With r²SCAN, we obtain for Zr4NbNi4P4 (I4/m) a mean interband ε2 from 800 to 2500 nm of 32. Calculations on Y3Ni7P4 (C2/m) with r²SCAN yield a log moment slope with log volume of 3.04 and a hydrostatic bulk modulus of 149 GPa.